Computed values

Q: What does DFT-r2SCAN give for SrZn2YTe4 in #10?
A: The cell volume per atom is 30 A^3/atom.

Task: estimate the LAK result for In2AlPAs2 in #6 (+2% [001] uniaxial strain).
Answer: calculated minimum vertical band gap 1.197 eV

Task: estimate the WC result for LaAu2Li2 in #139 (-0.8% (001) biaxial strain).
Answer: near-Fermi-level density of states (DOS, window half-width ≈ 0.2 eV) 0.486 states/eV per atom

Task: estimate the DFT-PBEsol result for Rh4NiCu in #156 (-2.4% [0001] uniaxial strain).
Answer: cell volume per atom 13 A^3/atom

Q: What does PET-OMat-S (machine-learned potential) give for ferric antimonate in #109?
A: The modulus of rigidity (Hill average) is 67.84 GPa, the Hill-averaged Young's modulus is 180.3 GPa, the C11 is 361.9 GPa, the C12 is 6.30 GPa, the C13 is 124.9 GPa and the C33 is 369.8 GPa.

Task: estimate the DFT-PBEsol result for SrCo2O3 in #65 (+2.25% shear, axes [001] and [010]).
Answer: near-Fermi-level density of states (DOS, window half-width ≈ 0.2 eV) 0.855 states/eV per atom, degree of spin polarisation around EF -73.78 %, E_strain 0.491 meV per atom and shear stress 0.551 GPa

Task: estimate the DFT-r2SCAN result for B4N3As in Amm2.
Answer: cell volume per atom 8 A^3/atom

Task: estimate the rMS-RPBEl result for Re3Pt in #221 (at the lattice parameters of Mn3Pt).
Answer: near-Fermi-level density of states (DOS, window half-width ≈ 0.2 eV) 0.745 states/eV per atom and mean Fermi velocity ⟨vF⟩ 5.703 10⁵ m/s